Calculations on the reaction [C5H8O2]H* + RuO4 → [C5H8O2]ORuO2(OH)* at a full inhibitor layer of pivalic acid (bound by tBuCOOH → C5H9O2* + ½ H2; 3.9 per nm²) on bare TiN(100) slab (1.78 nm² slab cell, gas phase at 10 Pa) with transition-state theory on r2SCAN+rVV10 (remark: not checked against measurements; an unconfirmed saddle; each molecule is taken to wait as the bound ion; its electronic state is in doubt; the adsorbed precursor is ionized, so this holds only at about one per cell; the reference layer relaxed to a lower form; with estimated vibrations) yield a log10 of the first-order pre-exponential factor for reaction of the adsorbed species in s⁻¹ at 250 °C of 10.8 and a log10 of the surface reaction rate constant relative to the adsorbed state, k in s⁻¹, T = 250 °C of -3.5.
Calculations on the reaction Hf(OiPr)4 → C12H27HfO4* + H* (by C-H scission; Hf(OiPr)4 = tetraisopropoxohafnium) at a full inhibitor layer of aniline (bound by aniline → C6H6N* + ½ H2; 5.4 per nm²), less one molecule per cell, on clean (111) surface of copper (1.48 nm² slab cell, gas phase at 10 Pa) with transition-state theory on r2SCAN+rVV10 (remark: not checked against measurements; with estimated vibrations) yield a log10 of the first-order pre-exponential factor for reaction of the adsorbed species in s⁻¹ at 250 °C of 12.5, a log10 of the surface reaction rate constant relative to the adsorbed state, k in s⁻¹, T = 250 °C of -0.9, a log10(k_rev/s⁻¹) at 250 °C of 7.0 and a base-10 logarithm of the reactive sticking coefficient, 250 °C of -13.5.
With transition-state theory on r2SCAN+rVV10, we obtain for the reaction Hf(NMe2)4 → Hf(NMe2)3* + NMe2* (Hf(NMe2)4 = tetrakis(dimethylamido)hafnium) at a full inhibitor layer of 1-octanethiol (bound by OctSH → C8H17S* + ½ H2; 6.1 per nm²), less one molecule per cell, on bare W(110) (1.48 nm² cell, gas at 10 Pa) (remark: not checked against measurements; from a constrained structure, not a true saddle; the inhibitors move aside, over an unknown barrier; with estimated vibrations) a log10 of the first-order pre-exponential factor for reaction of the adsorbed species in s⁻¹ at 250 °C of 8.2 and a log10 of the surface reaction rate constant relative to the adsorbed state, k in s⁻¹, T = 250 °C of -57.0.
Calculations on the reaction ZnEt2 → ZnEt* + Et* (ZnEt2 = diethylzinc) at a full inhibitor layer of butanethiol (bound by BuSH → C4H9S* + ½ H2; 5.9 per nm²), less one molecule per cell, on bare Mo(110) (1.54 nm² cell, gas at 10 Pa) with transition-state theory on r2SCAN+rVV10 (remark: not checked against measurements; from a constrained structure, not a true saddle; the top may be a constrained point on the way into the layer; with estimated vibrations) yield a log10 of the first-order pre-exponential factor for reaction of the adsorbed species in s⁻¹ at 250 °C of 12.7 and a log10 of the surface reaction rate constant relative to the adsorbed state, k in s⁻¹, T = 250 °C of 11.0.